compound  space group  theory  result
ZrPd5Al  P4/mmm  r2SCAN  real permittivity ε′ at 633 nm 25; imaginary part of the relative permittivity at 633 nm 32
Ca5LaTe6  C2/m  r2SCAN+rVV10  orbital-resolved DOS at EF for Ca 3d (eV⁻¹ per Ca atom) 0.29; orbital-resolved DOS at EF for La 5d (eV⁻¹ per La atom) 0.99; orbital-resolved DOS at EF for La 4f (eV⁻¹ per La atom) 0.11; orbital-resolved DOS at EF for Te 5s (eV⁻¹ per Te atom) 0.001; orbital-resolved DOS at EF for Te 5p (eV⁻¹ per Te atom) 0.027
MgZrRhZn  F-43m  r2SCAN  formation enthalpy -0.5 eV atom⁻¹
Ca2In3PaTe6  C2/m  r2SCAN+rVV10  distance to the convex hull 59 meV per atom; cohesive energy per atom 3.85 eV atom⁻¹; calculated density 5.81 g/cm^3; spin-orbit-corrected formation energy per atom -0.993 eV atom⁻¹
Fe4Rh  I4/mmm  r2SCAN  ⟨ε2^inter⟩ (800–2500 nm) 31
CaAg2HgBr6  R3  HSE06  calculated direct gap Eg^dir 2.17 eV; calculated band gap with SOC 2.15 eV; calculated spin-orbit-corrected direct band-gap energy 2.15 eV
Hg3TeS2F6  P-3m1  r2SCAN+rVV10 shifted to the HSE06 gap  calculated absorption onset energy minus bandgap 0.21 eV; optical absorption edge at 10 μm⁻¹ (direct transitions only) 2.70 eV; direct absorption coefficient at 589 nm 0.00 per μm; theoretical maximum power conversion efficiency of a 0.5 μm thick solar cell from direct absorption 8.2 %
TiNiRhCu  Pmmm  r2SCAN  orbital-resolved DOS at EF for Ti 3d (eV⁻¹ per Ti atom) 0.43; orbital-resolved DOS at EF for Ni 3d (eV⁻¹ per Ni atom) 0.10; orbital-resolved DOS at EF for Rh 4d (eV⁻¹ per Rh atom) 0.059; orbital-resolved DOS at EF for Cu 3d (eV⁻¹ per Cu atom) 0.059
Rh4CuGa5  P4/mmm  r2SCAN  ⟨ε2^inter⟩ (800–2500 nm) 37
Y2InN  R-3m  r2SCAN  interband part of Im ε(ω) at a photon energy of 0.5 eV 15; interband part of Im ε(ω) at a photon energy of 0.75 eV 15; interband part of Im ε(ω) at a photon energy of 1 eV 14; interband part of Im ε(ω) at a photon energy of 1.25 eV 13; interband part of Im ε(ω) at a photon energy of 1.5 eV 12; interband part of Im ε(ω) at a photon energy of 2 eV 14
In2NpCl4F2  C2/m  r2SCAN+rVV10 shifted to the HSE06 gap  calculated absorption onset energy minus bandgap 0.18 eV; optical absorption edge at 10 μm⁻¹ (direct transitions only) 3.34 eV; direct absorption coefficient at 589 nm 0.00 per μm; theoretical maximum power conversion efficiency of a 0.5 μm thick solar cell from direct absorption 7.2 %
TlPt2S3  P-3m1  r2SCAN  band center ε_3p − E_VBM of occupied S states -3.60 eV